Simulation summary

tetragonal Mn$_4$BC in #97 by PET-OMat-S (machine-learned potential) (remark: doubtful: the cell and its end members may not have kept one structure) -> excess enthalpy over a mechanical mixture of I4/mcm Mn$_2$B and I4/mcm Mn$_2$C 23.18 meV/atom